With optB88-vdW, we obtain for Zr substituting for Ta in L12 TaRh3 (space group Pm-3m) (1 in 8) (remark: doubtful: it includes the strain energy of another functional's geometry) a substitution energy E<sub>sub</sub> of -0.6 eV.
Calculations on a Te<sub>As</sub> center in Cu<sub>3</sub>Fr<sub>3</sub>As<sub>2</sub> (space group No. 166) (1/8 substitution) with DFT-PBEsol (remark: doubtful) yield a substitution energy E<sub>sub</sub> of 0.1 eV.
With PET-OMat-S (machine-learned potential), we obtain for a Lu<sub>Ba</sub> center in cubic barium fluoride (1/8 substitution) a substitution energy E<sub>sub</sub> of 1.4 eV.
With PET-OMat-S (machine-learned potential), we obtain for a W<sub>Fe</sub> center in bcc iron (space group No. 229) (1/32 substitution) a substitution energy E<sub>sub</sub> of 0.1 eV.
With rVV10, we obtain for a Tl<sub>Hg</sub> center in hexagonal mercury(II) oxide (1/12 substitution) a substitution energy E<sub>sub</sub> of -0.4 eV.
With PET-OMat-S (machine-learned potential), we obtain for a Ge<sub>Al</sub> center (next to 6 Al, 4 Co, 3 Ir and 1 Ni) in Al<sub>4</sub>NiCo<sub>2</sub>Ir (space group No. 166) (1/16 substitution) a substitution energy E<sub>sub</sub> of 1.3 eV.
Calculations on an Au<sub>Pt</sub> center (next to 5 Pt, 8 Sc and 1 Zn) in ZnPt<sub>4</sub>Sc<sub>5</sub> (space group No. 123) (1/16 substitution) with rMS-RPBEl (remark: doubtful: it includes the strain energy of another functional's geometry) yield a substitution energy E<sub>sub</sub> of 0.7 eV.
With DFT-HSE06, we obtain for a Sb<sub>Bi</sub> center in BiAuCs<sub>2</sub> (space group No. 63) (1/8 substitution) (remark: doubtful: it includes the strain energy of another functional's geometry) a substitution energy E<sub>sub</sub> of -0.3 eV.